First-principles data

crystal; system; method; remark; transition level above valence band of amorphous InGa3Zn2O8 (+3/+1) [eV]
near-interfacial V_O defect with one H atom added, a-Al2O3 on a-InGa3Zn2O8; depth in a-Al2O3 = 2.0 Å, relative to interface 1; TASK; "one site in one model; the passivant doesn't stay bonded at the defect; includes a wider rearrangement of the stack; an unsure charge correction; the same calculation in HSE06 missed its lab check"; 2.30